## Pb2Ge2Se2STe3 in Cm
DFT (PBEsol) results
remark: doubtful: it includes the strain energy of another functional's geometry
formation energy referenced to the Cm phases of Pb2Ge2Se3Te3 and Pb2Ge2S3Te3: -4.697 meV per atom